According to r2SCAN+rVV10, the band of the bend of OH bonded to Si (mixed with the motion of the slab's own bonds; the higher in wavenumber of 2 such; one mode per cell) at the reacting site before the step O-H* + SiPh(OMe)3 → O-SiPh(OMe)2* + MeOH on a-SiO2 with 4.1 surface OH sites per nm² (lateral cell size 1.5 nm²) (remark: one small patch, and a learned potential made the glass; less sure, as it couples to atoms that were held) has a share of the assigned vibration in the band of 66 %.